| Crystal | Symmetry | Case | Theory | Remark | Result |
|---|---|---|---|---|---|
| LuZn2Ga | Cmcm | - | mBEEF | - | density of states within about 0.2 eV of the Fermi level 0.269 states/eV per atom |
| ordered LiSn0.5Ge0.5S2 | Cm | -1% biaxial strain in the (100) plane | hybrid DFT (HSE06) | - | mean electron effective mass 0.45 electron masses |
| TaNiAgAl | F-43m | - | DFT (PBEsol) | - | volume 15 Å³ per atom |
| C10F4N4S4 | P2_1/c | on the lattice of C10H4N4S4 | r2SCAN+D3(BJ) | without LO-TO splitting | highest zone-center phonon frequency 1614 cm⁻¹ |
| BiS2 | C2/m | - | HSE06+D3 | - | calculated smallest direct gap 1.908 eV |
| Cd6Si2NF | Fm-3m | - | HLE17 | - | calculated band gap 0.0 eV |
| SnHgS2 | Amm2 | - | rev-vdW-DF2 | - | density of states within about 0.2 eV of the Fermi level 0.395 states/eV per atom; mean Fermi velocity 6.315 10⁵ m/s |
| Mo3ReS8 | Imm2 | - | HSE06+D3(BJ) | doubtful: it includes the strain energy of another functional's geometry | formation energy -0.9 eV per atom |
| RhNiCo2W2 | C2 | -0.8% biaxial strain in the (001) plane | optB88-vdW | - | density of states within about 0.2 eV of the Fermi level 1.018 states/eV per atom |
| SnNbS3Se | P3m1 | - | rVV10 | - | density of states within about 0.2 eV of the Fermi level 0.417 states/eV per atom; shear modulus (Hill average) 24.60 GPa; Young's modulus (Hill average) 61.55 GPa; elastic constant C11 126.2 GPa; elastic constant C12 32.55 GPa; elastic constant C13 16.24 GPa |
| Mg4RbSb3 | P4/mmm | -0.5% uniaxial strain along [001] | DFT (PBEsol) | - | calculated smallest direct gap 0.951 eV |
| SnCd2S3 | P-3m1 | - | DFT-LDA | - | calculated band gap 0.0 eV |